Calculated properties

Q: What does r2SCAN give for LuPt (Pm-3m)?
A: The B_0 is 137 GPa.

Q: What does r2SCAN give for Sc3Pd3SbAs2 (P-62m)?
A: The B_0 is 123 GPa.